DFT results

Calculations on the fourth transition state in the aqueous cleavage of the Si-N bond of Si(NHSiH3)2F-NHSiH3 (a cluster model of silicon nitride) by water (helped by NH4⁺) (3 further explicit waters, etchant at 1 mol/L, associative path; at this point: Si-N breaks) with B3LYP-D4/C-PCM yield a Si-N distance (bond to the leaving group) of 2.585 Å and a magnitude of the imaginary frequency of 94 cm-1. Calculations on the transition state of the second step of aqueous silicon–nitrogen bond cleavage by H3PO4 in the silicon nitride model compound SiF3–NH2 (3 further explicit waters, etchant at 1 mol/L, associative path; at this point: H transfer) with B3LYP-D4/C-PCM yield a Si-N distance (bond to the leaving group) of 1.770 Å and a magnitude of the imaginary frequency of 805 cm-1. Calculations on the third intermediate in the aqueous cleavage of the Si-N bond of Si(NH2)3-N(CH3)SiH3 (a cluster model of SiCN) by water (3 further explicit waters, in pure water, associative path; at this point: adduct) with B3LYP-D4/C-PCM yield a Si-N distance (bond to the leaving group) of 1.973 Å, a Si-O distance (new bond) of 1.799 Å and an angle between the new bond and the bond to the leaving group of 86 degrees. With B3LYP-D4/C-PCM, we obtain for the first intermediate in the aqueous cleavage of the Si-N bond of Si(OH)3-NHSiH3 (a cluster model of silicon nitride) by water (helped by H2PO4⁻) (3 further explicit waters, etchant at 1 mol/L, associative path; at this point: adduct) a Si-N distance (bond to the leaving group) of 1.973 Å. With B3LYP-D4/C-PCM, we obtain for the sixth transition state in the aqueous cleavage of the Si-N bond of Si(NH2)3-N(SiH3)2 (a cluster model of silicon nitride) by H3PO4 with H3O⁺ (3 further explicit waters, etchant at 1 mol/L, its parts already together, associative path; at this point: Si-N breaks) a Si-N distance (bond to the leaving group) of 2.748 Å and a magnitude of the imaginary frequency of 102 cm-1. Calculations on the second transition state in the aqueous cleavage of the Si-N bond of Si(NH2)2F-NHSiH3 (a cluster model of silicon nitride) by HF with acetic acid (3 further explicit waters, etchant at 1 mol/L, its parts already together, associative path; at this point: H transfer) with B3LYP-D4/C-PCM yield a Si-N distance (bond to the leaving group) of 1.718 Å and a magnitude of the imaginary frequency of 780 cm-1. With B3LYP-D4/C-PCM, we obtain for the second transition state in the aqueous cleavage of the Si-N bond of Si(NHSiH3)2F-NHSiH3 (a cluster model of silicon nitride) by H2PO4⁻ (3 further explicit waters, etchant at 1 mol/L, associative path; at this point: H transfer) a Si-N distance (bond to the leaving group) of 1.814 Å and a magnitude of the imaginary frequency of 526 cm-1. Calculations on the third intermediate in the aqueous cleavage of the Si-N bond of Si(NH2)3-NHBH2 (a cluster model of SiBN) by HF with H3O⁺ (3 further explicit waters, etchant at 1 mol/L, its parts already together, associative path; at this point: adduct) with B3LYP-D4/C-PCM yield a Si-N distance (bond to the leaving group) of 1.739 Å, a Si-O distance (new bond) of 1.644 Å and an angle between the new bond and the bond to the leaving group of 125 degrees. Calculations on the fifth transition state in the aqueous cleavage of the Si-N bond of Si(NHSiH3)2F-NHSiH3 (a cluster model of silicon nitride) by HF with HCl (3 further explicit waters, etchant at 1 mol/L, its parts already together, associative path; at this point: 2 H transfers) with B3LYP-D4/C-PCM yield a Si-N distance (bond to the leaving group) of 1.970 Å and a magnitude of the imaginary frequency of 686 cm-1. Calculations on the sixth transition state in the aqueous cleavage of the Si-N bond of Si(NH2)2F-NHSiH3 (a cluster model of silicon nitride) by water (6 further explicit waters, in pure water, associative path; at this point: Si-N breaks) with B3LYP-D4/C-PCM yield a Si-N distance (bond to the leaving group) of 2.841 Å and a magnitude of the imaginary frequency of 60 cm-1. With B3LYP-D4/C-PCM, we obtain for the first transition state in the aqueous cleavage of the Si-N bond of Si(OH)3-NH2 (a cluster model of silicon nitride) by water (helped by H2SO4) (3 further explicit waters, etchant at 1 mol/L, its parts already together, associative path; at this point: Si-O forms) a Si-N distance (bond to the leaving group) of 1.860 Å, a magnitude of the imaginary frequency of 146 cm-1, a Si-O distance (forming bond) of 2.302 Å and an angle between the forming bond and the bond to the leaving group of 178 degrees. Calculations on the third transition state in the aqueous cleavage of the Si-N bond of Si(OH)-NH at a corner of the cage Si4(NH)6, whose other corners bear H (a cluster model of silicon nitride) by water (helped by H3PO4) (3 further explicit waters, etchant at 1 mol/L, associative path; at this point: Si-O forms) with B3LYP-D4/C-PCM yield a Si-N distance (bond to the leaving group) of 1.886 Å, a magnitude of the imaginary frequency of 70 cm-1, a Si-O distance (forming bond) of 2.828 Å and an angle between the forming bond and the bond to the leaving group of 172 degrees. With B3LYP-D4/C-PCM, we obtain for TS2 of aqueous Si-N scission by HF2⁻ (silicon nitride modeled as the cluster Si(NH2)2F-NHSiH3) (2 further explicit waters, etchant at 1 mol/L, associative path; at this point: 2 H transfers) a Si-N distance (bond to the leaving group) of 1.744 Å and a magnitude of the imaginary frequency of 380 cm-1. With B3LYP-D4/C-PCM, we obtain for the transition state of the second step of aqueous silicon–nitrogen bond cleavage by HF in the silicon nitride model compound Si(NHSiH3)(NH2)2–NHSiH3 (3 further explicit waters, etchant at 1 mol/L, associative path; at this point: 2 H transfers) a Si-N distance (bond to the leaving group) of 1.864 Å and a magnitude of the imaginary frequency of 894 cm-1. With B3LYP-D4/C-PCM, we obtain for the fourth transition state in the aqueous cleavage of the Si-N bond of Si(NH2)2F-NHSiH3 (a cluster model of silicon nitride) by water (helped by acetic acid) (3 further explicit waters, etchant at 1 mol/L, associative path; at this point: Si-N breaks) a Si-N distance (bond to the leaving group) of 2.486 Å and a magnitude of the imaginary frequency of 119 cm-1. Calculations on the intermediate in the aqueous cleavage of the Si-N bond of Si(NH2)2F-NHSiH3 (a cluster model of silicon nitride) by OH⁻ (no further explicit waters, etchant at 1 mol/L, associative path; at this point: adduct) with B3LYP-D4/C-PCM yield a Si-N distance (bond to the leaving group) of 1.763 Å, a Si-O distance (new bond) of 1.779 Å and an angle between the new bond and the bond to the leaving group of 91 degrees. Calculations on the first transition state (TS1) in the aqueous reaction of H2O with Si(OH)3-NHCH3 (SiCN model cluster, Si-N bond cleavage) (3 further explicit waters, in pure water, associative path; at this point: Si-O forms and H transfer) with B3LYP-D4/C-PCM yield a Si-N distance (bond to the leaving group) of 1.942 Å, a magnitude of the imaginary frequency of 796 cm-1, a Si-O distance (forming bond) of 1.991 Å and an angle between the forming bond and the bond to the leaving group of 174 degrees. Calculations on the first intermediate in silicon nitride etching by aqueous HF, modeled as Si-N cleavage in the Si(NH2)2F-NHSiH3 cluster (2 further explicit waters, etchant at 1 mol/L, associative path; at this point: adduct) with B3LYP-D4/C-PCM yield a Si-N distance (bond to the leaving group) of 1.726 Å. Calculations on the first intermediate in the aqueous cleavage of the Si-N bond of Si(NHSiH3)2F-NHSiH3 (a cluster model of silicon nitride) by F⁻ (3 further explicit waters, etchant at 1 mol/L, associative path; at this point: adduct) with B3LYP-D4/C-PCM yield a Si-N distance (bond to the leaving group) of 1.767 Å, a Si-O distance (new bond) of 1.842 Å and an angle between the new bond and the bond to the leaving group of 92 degrees. Calculations on the fourth transition state in the aqueous cleavage of the Si-N bond of Si(NH2)3-NHSi(NH2)3 (a cluster model of silicon nitride) by OH⁻ (3 further explicit waters, etchant at 1 mol/L, associative path; at this point: Si-N breaks and 2 H transfers) with B3LYP-D4/C-PCM yield a Si-N distance (bond to the leaving group) of 2.125 Å and a magnitude of the imaginary frequency of 895 cm-1. Calculations on the entrance-channel complex of MoOCl4(g) + Si(NH2)(OSiH3)3(g) → Mo(OSi(OSiH3)3)(NH2)Cl4(g) (singlet; second reactant: a molecular model of an amino group on oxide; surface modeled: silicon oxynitride) with ωB97X-D3(BJ) yield a Si-N distance (bond that the reaction breaks) of 1.77 Å, a Si-N Mayer bond order (bond that the reaction breaks) of 0.98, a Mo-N distance (bond that the reaction forms) of 2.27 Å, a Mo-N Mayer bond order (bond that the reaction forms) of 0.50, a Si-O distance (bond that the reaction forms) of 3.00 Å and a Si-O Mayer bond order (bond that the reaction forms) of 0.02. Calculations on the fifth intermediate in the aqueous cleavage of the Si-N bond of SiF2-NH in the ring SiF2NH(SiH2NH)2 (a cluster model of silicon nitride) by acid hydrolysis with H3O⁺ (3 further explicit waters, etchant at 1 mol/L, associative path; at this point: adduct) with B3LYP-D4/C-PCM yield a Si-N distance (bond to the leaving group) of 1.998 Å, a Si-O distance (new bond) of 1.624 Å and an angle between the new bond and the bond to the leaving group of 92 degrees. With B3LYP-D4/C-PCM, we obtain for the second intermediate in the aqueous cleavage of the Si-N bond of SiCl(OH)2-NHSiH3 (a cluster model of nitride with leftover Cl) by water (3 further explicit waters, in pure water, associative path; at this point: adduct) a Si-N distance (bond to the leaving group) of 1.759 Å. Calculations on the seventh transition state in the aqueous cleavage of the Si-N bond of Si(NH2)2F-NHSiH3 (a cluster model of silicon nitride) by water (helped by H2SO4) (3 further explicit waters, etchant at 1 mol/L, its parts already together, associative path; at this point: Si-O forms) with B3LYP-D4/C-PCM yield a Si-N distance (bond to the leaving group) of 1.895 Å, a magnitude of the imaginary frequency of 87 cm-1, a Si-O distance (forming bond) of 3.030 Å and an angle between the forming bond and the bond to the leaving group of 82 degrees.